We ran ωB97M-V//ωB97X-D3(BJ) on the gas-phase dissociative electron attachment e⁻ + MoCl3(NCMe) → MoCl2(NCMe) + Cl⁻ (NCMe: acetonitrile) (remark: not checked against measurements) and found that its 0 K thermochemical limit for the reaction is -0.47 eV.

When the gas-phase reaction Zn(C2H5)(acac) → ZnH(acac) + C2H4 (acac: acetylacetonate) is calculated with optB88-vdW//PBE0-D3(BJ) (remark: the same calculation in ωB97M-V missed its lab check), the ΔH_rxn at 298 K is 90.9 kJ mol⁻¹.